DFT results

cubic Mg3SnSe4 in Pm-3m was studied in PBE, where its bulk modulus K equals 56 GPa.

Within PBEsol, monoclinic Ag2In5 in C2/m is found to have a bulk modulus K of 55 GPa.